DFT results

RbLu5Te8 (C2/m, no. 12) by r2SCAN+rVV10 → VBM-referenced center of mass of the occupied Te 5s partial DOS -10.59 eV, Te 5p orbital occupancy per atom 4.6, VBM-referenced center of mass of the occupied Te 5p partial DOS -2.13 eV
ZrNi4Cd (F-43m, no. 216) by r²SCAN → optical dielectric constant (real part, 633 nm) -8.2, imaginary part of the relative permittivity at 633 nm 18
Au3GaSn2 (I4/mmm, no. 139), 119Sn Mössbauer parameters by r²SCAN → tin isomer shift referenced to SnO2 or CaSnO3 2.38 mm/s, QS(Sn) 0.05 mm/s, zz component of the Sn electric-field-gradient tensor in its principal axis system -0.60 ×10²¹ V/m², asymmetry parameter of the electric field gradient at Sn 0.00
Y2SbP (R-3m) by HSE06 → calculated bandgap energy 0.00 eV
C8H6O6Pb (P-1, no. 2) by r2SCAN+rVV10 → DOS effective mass m*_DOS (holes) 10 mₑ, effective density of states at the valence band edge at 300 K 8.1e+20 per cm³, VB1–VB2 splitting 0.27 eV
Sr3Fe2ScO9 (P-3m1, no. 164) by r2SCAN+U → ΔHf -2.56 eV atom⁻¹
BaAgMgF6 (C2/m, no. 12) by r²SCAN → electron m* (∥ b) 7.5 mₑ
C21H16N2O (Cc, no. 9) by r2SCAN+rVV10 → electron effective mass 3.60 mₑ